Crystal & Symmetry & Case & Functional & γ$_{surf}$ [J/m²] \\
\hline
AlNi$_{4}$Ho & Cmmm & (201)-oriented surface, nonmagnetic calculation & r²SCAN & 2.0 \\